Relaxed structures from a DFT study of interstitial O near the interface of orthorhombic HfO2(100) on amorphous SiO2

They can include metastable forms and reference structures, such as a clean host or a free molecule. Learned potentials proposed many of the starting structures, and made any amorphous part.

A periodic cell (Hf100O349Si74, charge +1, net moment 1 μB), relaxed in HSE06:
523
Lattice="11.312 11.2991 0 -11.2096 11.2991 0 0 0 25.829" pbc="T T T"
O -1.614 7.975 0.014
O -0.088 10.223 0.038
O -1.567 19.275 0.012
O -0.048 21.529 0.04
O 6.766 12.384 0.149
O 2.872 6.017 0.168
O -6.328 7.648 0.213
O 4.936 7.651 0.225
O -4.495 12.381 0.153
O 2.92 17.31 0.159
O 0.339 6.765 0.33
O -4.024 8.843 0.263
O 7.236 8.847 0.273
O -1.937 13.212 0.295
O 9.322 13.216 0.302
O 0.386 18.065 0.326
O -8.815 10.919 0.378
O 2.455 10.925 0.386
O 4.911 15.444 0.434
O -6.339 15.451 0.438
Hf -8.807 13.137 0.944
Hf 2.457 13.141 0.931
Hf 1.136 16.257 0.944
Hf -2.182 4.119 0.956
Hf 1.09 4.96 0.955
Hf -2.135 15.418 0.954
Hf -7.718 9.288 1.069
Hf 3.548 9.296 1.088
Hf -0.004 8.574 1.188
Hf 0.041 19.876 1.186
Hf 4.618 5.883 1.289
Hf -4.453 10.684 1.253
Hf 6.806 10.691 1.255
Hf 4.668 17.18 1.281
Hf -3.064 7.381 1.401
Hf -0.782 11.91 1.427
Hf 10.474 11.912 1.433
Hf -5.327 14.094 1.361
Hf 5.933 14.095 1.36
Hf -3.015 18.682 1.408
O -2.502 10.708 1.751
O 8.755 10.709 1.757
O -6.986 12.907 1.791
O 4.275 12.9 1.785
O -0.345 15.004 1.849
O -0.392 3.703 1.853
O -4.708 6.189 1.879
O 1.858 8.43 1.903
O -4.661 17.496 1.897
O 1.903 19.732 1.896
O 0.943 1.095 2.449
O 2.02 3.394 2.443
O -5.944 10.058 2.397
O 5.325 10.056 2.408
O 0.998 12.394 2.446
O -3.536 14.626 2.427
O 7.726 14.625 2.427
O 2.068 14.696 2.428
O -2.403 5.594 2.577
O -7.108 7.883 2.636
O -1.37 7.906 2.554
O -2.356 16.895 2.584
O -1.319 19.207 2.555
O 3.225 5.569 2.669
O 4.159 7.882 2.654
O -0.261 10.193 2.668
O -4.744 12.315 2.725
O 6.517 12.318 2.724
O 3.274 16.869 2.66
O -0.214 21.492 2.671
O 0.729 6.12 2.949
O -3.778 8.641 2.986
O 7.485 8.633 3.003
O -8.241 10.688 3.021
O 3.025 10.679 3.022
O -5.909 15.292 3.049
O 5.35 15.289 3.042
O 0.775 17.423 2.95
O -1.489 1.624 3.116
O -1.438 12.922 3.111
Hf 0.266 2.839 3.607
Hf -4.227 5.095 3.639
Hf 2.42 7.296 3.611
Hf -6.616 11.81 3.592
Hf 4.648 11.809 3.594
Hf 0.316 14.137 3.601
Hf -4.175 16.395 3.647
Hf 2.469 18.597 3.602
Hf -2.019 9.661 3.699
Hf 9.241 9.661 3.708
Hf 3.428 4.056 4.016
Hf -0.99 6.279 4.01
Hf -5.625 8.558 3.951
Hf 5.641 8.556 3.967
Hf -9.997 10.836 3.969
Hf 1.267 10.834 3.969
Hf -3.286 13.109 4.013
Hf 7.974 13.108 4.016
Hf 3.476 15.356 4.005
Hf -0.94 17.58 4.013
O -0.948 4.226 4.525
O -5.453 6.502 4.48
O 5.822 6.503 4.516
O 1.255 8.751 4.504
O -3.185 11.059 4.529
O 8.073 11.058 4.536
O -7.708 13.265 4.474
O 3.544 13.261 4.464
O -0.904 15.525 4.521
O 1.307 20.052 4.504
O 0.52 1.284 5.015
O -1.721 8.077 5.046
O -6.206 10.319 5.014
O 5.056 10.319 5.026
O 0.573 12.581 5.013
O 2.748 5.804 5.121
O -3.929 14.858 5.058
O 7.331 14.858 5.056
O 2.797 17.104 5.109
O -1.674 19.376 5.052
O 1.681 3.532 5.223
O -2.819 5.808 5.199
O -7.328 8.053 5.235
O -0.584 10.339 5.238
O 1.728 14.834 5.208
O -2.776 17.109 5.22
O -0.531 21.64 5.245
O 3.935 8.052 5.252
O -5.044 12.6 5.319
O 6.213 12.596 5.311
O 0.179 6.512 5.725
O -4.334 8.793 5.676
O 6.926 8.796 5.698
O -8.795 11.048 5.714
O 2.469 11.04 5.716
O 4.706 15.546 5.721
O -6.543 15.555 5.733
O 0.229 17.814 5.726
O -2.075 13.326 5.751
O 9.185 13.325 5.755
Hf 0.074 8.598 6.243
Hf 0.133 19.898 6.246
Hf -2.189 4.073 6.276
Hf 4.555 6.323 6.271
Hf -4.429 10.848 6.26
Hf 6.827 10.856 6.271
Hf -8.906 13.086 6.261
Hf 2.355 13.088 6.254
Hf -2.132 15.37 6.276
Hf 4.612 17.62 6.256
Hf 1.356 5.11 6.647
Hf -3.173 7.396 6.578
Hf -7.615 9.638 6.595
Hf 3.654 9.64 6.606
Hf -0.885 11.925 6.584
Hf 10.38 11.93 6.587
Hf 5.887 14.168 6.65
Hf 1.418 16.412 6.638
Hf -3.122 18.703 6.595
Hf -5.371 14.17 6.657
O -4.858 6.201 7.104
O 1.929 8.519 7.119
O 1.972 19.828 7.128
O -0.362 3.953 7.167
O -2.62 10.795 7.165
O 8.643 10.798 7.167
O 4.167 13.026 7.192
O -7.098 13.062 7.211
O -0.305 15.262 7.159
O -4.83 17.54 7.193
O 0.829 1.138 7.574
O -1.394 7.927 7.626
O -5.862 10.209 7.643
O 0.883 12.433 7.572
O -1.345 19.236 7.631
O 3.14 5.638 7.69
O 5.404 10.2 7.666
O -3.603 14.737 7.709
O 7.662 14.723 7.704
O 3.201 16.942 7.677
O -2.51 5.662 7.817
O -6.987 7.946 7.83
O -0.264 10.171 7.78
O -2.454 16.964 7.826
O -0.207 21.474 7.789
O 1.987 3.377 7.93
O 4.299 7.914 7.855
O 6.549 12.45 7.949
O 2.044 14.676 7.907
O -4.714 12.459 7.952
O 0.764 6.227 8.341
O -3.756 8.525 8.322
O 0.828 17.54 8.335
O -1.516 1.733 8.425
O 7.51 8.532 8.355
O -8.183 10.792 8.359
O 3.075 10.768 8.365
O -1.463 13.043 8.402
O 5.293 15.238 8.415
O -5.968 15.279 8.441
Hf 2.483 7.412 8.83
Hf -2.061 9.689 8.849
Hf 9.203 9.716 8.848
Hf 0.178 2.871 8.926
Hf -4.338 5.195 8.885
Hf -6.48 11.927 8.938
Hf 4.773 11.93 8.936
Hf 0.244 14.169 8.908
Hf -4.261 16.497 8.903
Hf 2.564 18.698 8.851
Hf -10.036 10.787 9.117
Hf 1.214 10.786 9.111
Hf -1.09 6.393 9.168
Hf -1.017 17.708 9.158
Hf 3.409 3.999 9.329
Hf -5.575 8.665 9.274
Hf 5.687 8.666 9.316
Hf -3.296 13.198 9.313
Hf 7.952 13.216 9.322
Hf 3.471 15.322 9.326
O 1.183 8.727 9.615
O 1.269 20.03 9.632
O -5.582 6.574 9.669
O -0.976 4.324 9.831
O -0.923 15.636 9.801
O -3.008 11.205 9.943
O 5.845 6.597 9.982
O 8.242 11.213 9.956
O 3.571 13.249 9.974
O -7.65 13.264 10.017
O 0.663 1.227 10.076
O 0.686 12.523 10.073
O 2.711 5.81 10.249
O -1.691 8.131 10.214
O -6.125 10.425 10.245
O 2.775 17.112 10.236
O -1.605 19.464 10.215
O -0.588 10.337 10.319
O 5.116 10.412 10.275
O -0.529 21.658 10.324
O -2.877 5.943 10.372
O 3.831 8.149 10.418
O -3.925 14.99 10.37
O 7.325 14.993 10.382
O -2.81 17.277 10.376
O -7.383 8.166 10.499
O 1.616 3.526 10.622
O -5.033 12.728 10.595
O 6.205 12.743 10.582
O 1.647 14.829 10.601
O -4.281 8.91 10.941
O 0.009 6.536 11.01
O 6.998 8.928 10.981
O 4.69 15.591 11.03
O 0.061 17.851 11.003
O -2.166 2.187 11.142
O -9.026 10.796 11.088
O 2.225 10.818 11.059
O -2.085 13.49 11.106
O -6.527 15.648 11.063
Hf 4.327 6.369 11.392
Hf 0.143 8.636 11.408
Hf -2.185 15.532 11.426
Hf 4.499 17.683 11.415
Hf 0.232 19.954 11.411
Hf -2.265 4.25 11.474
Hf -9.049 12.83 11.5
Hf 2.205 12.853 11.477
Hf 6.719 10.942 11.646
Hf -1.265 11.694 11.64
Hf -4.541 10.898 11.65
Hf 9.986 11.697 11.651
Hf -3.045 7.525 11.819
Hf 1.289 16.554 11.828
Hf -2.904 18.897 11.795
Hf 1.194 5.229 11.855
O -4.893 6.332 12.13
Hf -5.35 14.269 12.055
Hf 5.933 14.334 12.071
O 1.866 8.23 12.223
Hf 3.358 9.533 12.216
Hf -7.895 9.487 12.276
O 1.905 19.503 12.272
O -0.459 3.954 12.504
O -0.417 15.291 12.508
O 0.271 1.457 12.581
O -2.816 11.041 12.567
O 8.445 11.002 12.576
O 0.319 12.78 12.565
O 2.985 5.783 12.838
O -2.625 17.096 12.835
O 3.069 17.069 12.805
O 4.733 7.751 12.86
O -1.377 8.151 12.853
O -0.288 10.28 12.89
O -7.746 12.204 12.919
O 3.517 12.19 12.889
O -1.295 19.44 12.877
O -0.231 21.576 12.898
O -2.5 5.773 12.956
O -6.649 7.708 13.129
O -6.06 10.311 13.068
O 5.22 10.316 13.083
O -5.135 12.522 13.102
O 6.123 12.546 13.081
O -3.782 15.028 13.133
O 1.927 14.544 13.238
O 7.492 15.084 13.19
O 1.873 3.231 13.252
Si 0.26 2.833 13.404
Si 0.31 14.156 13.388
Si -5.169 7.197 13.542
O 7.294 8.11 13.48
O -3.976 8.231 13.52
O -6.721 14.624 13.528
O 4.55 14.648 13.533
Si 4.839 11.777 13.748
O 0.865 17.13 13.747
O 0.777 5.798 13.778
Si -6.424 11.761 13.763
Si 5.916 7.512 13.941
Si -0.928 9.248 13.985
Si -3.587 16.438 13.969
O -5.051 17.174 13.98
Si -0.855 20.558 14.008
Si -3.466 5.129 14.115
O 2.775 9.799 14.116
O -8.506 9.825 14.154
Si 2.251 6.061 14.326
Si 2.344 17.39 14.293
Si 3.142 3.446 14.366
Si 3.195 14.768 14.358
O -4.802 5.977 14.585
O 0.357 8.692 14.771
O -0.261 13.942 14.831
O 0.411 19.998 14.811
O -0.297 2.632 14.853
O 2.56 7.391 15.146
Si 1.927 8.891 15.127
O -2.047 9.586 15.099
O 9.217 9.6 15.104
O 2.937 16.144 15.146
O 2.878 4.822 15.16
O 2.626 18.698 15.168
Si 1.986 20.19 15.16
O -2.58 4.967 15.448
O 5.358 8.062 15.436
O -6.454 11.943 15.384
O 4.807 11.959 15.366
O -8.383 13.582 15.447
O 2.882 13.6 15.437
O -2.851 16.459 15.39
O -10.815 11.578 15.976
O 0.429 11.591 15.963
Si -0.253 1.732 16.196
Si -0.217 13.046 16.175
Si -7.135 13.088 16.344
Si 4.132 13.101 16.331
O -1.768 7.336 16.405
O 6.096 7.471 16.36
O -1.748 18.661 16.403
O -6.216 14.435 16.495
O 5.058 14.441 16.479
Si -2.048 8.925 16.595
O 1.846 9.515 16.636
O -1.765 12.83 16.583
O 9.512 12.814 16.603
Si -1.972 17.085 16.626
Si -1.989 20.254 16.614
Si -1.881 5.755 16.691
O -9.393 9.507 16.673
O -0.617 16.225 16.85
O -0.49 4.999 17.03
Si 0.61 10.44 17.114
Si 0.683 21.738 17.137
O -3.778 14.37 17.233
O 7.497 14.368 17.237
O 0.525 2.613 17.3
O 0.55 13.945 17.276
O -3.468 9.145 17.398
O 7.831 9.218 17.439
O -0.791 9.63 17.358
O -0.715 20.925 17.37
Si -5.229 14.874 17.702
Si 6.043 14.886 17.681
O 3.724 12.662 17.838
Si -2.599 13.456 17.813
Si 8.674 13.457 17.822
O -7.553 12.662 17.852
Si -0.266 15.135 18.018
O -2.674 16.875 18.044
Si -0.242 3.795 18.099
O -2.671 5.564 18.068
O -5.189 16.442 18.119
O 6.106 16.461 18.073
O 0.953 11.247 18.476
O -10.29 11.252 18.495
O -1.605 3.092 18.659
O -3.249 12.262 18.667
O 8.001 12.276 18.677
O -1.577 14.398 18.65
Si -4.194 8.908 18.86
Si 7.052 8.929 18.867
Si -3.975 5.801 18.951
O -5.684 14.039 19.002
O 5.569 14.074 18.99
Si -3.953 17.118 18.963
O -3.993 7.369 19.246
O 7.262 7.388 19.247
O -5.804 9.076 19.159
O 5.44 9.084 19.165
O 0.599 15.753 19.201
O 0.632 4.299 19.331
Si -6.983 13.138 19.312
Si 4.289 13.145 19.299
O 1.233 6.872 19.664
O 1.315 18.243 19.66
O -3.458 9.921 19.882
O 7.767 9.941 19.912
Si 0.327 10.916 19.929
O 10.039 11.291 19.925
Si -2.795 11.386 19.942
Si 8.457 11.394 19.947
Si 0.376 22.248 19.945
O -1.213 11.292 19.952
O 0.498 9.335 20.073
O -6.512 11.841 20.119
O 4.781 11.862 20.119
O 0.558 20.677 20.138
O 3.307 13.945 20.326
Si 1.157 16.765 20.296
O -3.859 5.052 20.367
Si 1.136 5.411 20.353
O 3.049 8.698 20.357
O -8.193 8.757 20.383
O -7.939 13.956 20.352
O -3.788 16.38 20.382
Si 1.517 8.205 20.542
Si -6.585 8.803 20.577
Si 4.653 8.783 20.57
Si 1.593 19.55 20.573
O 2.616 16.36 20.817
O 2.613 5.086 20.885
O 1.023 11.73 21.118
O -10.265 11.796 21.127
O -6.149 15.643 21.183
O 5.072 15.659 21.173
O -6.098 7.445 21.316
O 5.166 7.44 21.321
O -3.221 12.17 21.263
O 8.071 12.193 21.271
Si 3.548 3.896 21.394
Si 3.56 15.194 21.361
Si 6.579 15.912 21.647
O 0.21 16.835 21.613
O 0.177 5.493 21.658
O -6.206 9.923 21.69
O 4.995 9.91 21.685
Si -6.537 11.489 21.701
Si 4.726 11.487 21.695
Si -4.65 15.921 21.663
O 1.068 7.91 22.074
O 1.152 19.218 22.099
O -3.987 14.567 22.218
O 7.225 14.558 22.218
O -7.969 11.752 22.338
O 3.303 11.793 22.333
Si -3.977 12.975 22.402
Si 7.286 12.969 22.407
Si -9.539 11.98 22.54
Si 1.727 11.961 22.534
O 5.811 12.333 22.536
O -5.473 12.382 22.523
O -4.801 5.764 22.788
Si 0.448 6.601 22.813
O -4.738 17.07 22.804
Si 0.499 17.903 22.803
Si -5.82 7.022 22.856
Si 5.447 7.027 22.863
O 3.353 3.669 22.994
O 3.349 14.974 22.96
O 1.395 13.424 23.142
O 1.375 2.147 23.154
O 4.075 6.702 23.636
O -10.033 10.892 23.647
O 1.255 10.873 23.649
O 4.117 17.995 23.623
O -0.909 6.753 23.668
O -5.098 8.207 23.719
O 6.163 8.218 23.726
O -0.857 18.053 23.663
O -3.133 12.723 23.765
O 8.14 12.74 23.767
O 1.65 17.483 23.843
O 1.607 6.208 23.853
Si 2.508 2.854 24.113
Si 2.527 14.15 24.091
Si 2.814 6.956 24.649
Si 2.856 18.243 24.636
O -7.896 13.046 24.947
O 3.349 13.055 24.926
O 2.687 19.767 25.148
O 2.644 8.479 25.161
Si -5.393 8.675 25.217
Si 5.867 8.679 25.225
Si -10.119 11.071 25.231
Si 1.155 11.063 25.231
Si -1.115 6.43 25.255
Si -3.306 13.227 25.259
Si 7.956 13.234 25.261
Si -1.068 17.731 25.251
O 1.877 3.576 25.483
O -0.624 4.784 25.514
O 1.907 14.875 25.465
O -0.582 16.085 25.509
O -6.061 10.098 25.61
O 5.2 10.102 25.621
O -3.798 14.722 25.627
O 7.462 14.727 25.632
O 0.585 1.235 25.761
O -2.658 5.888 25.808
O 0.64 12.526 25.754
O -2.612 17.189 25.813
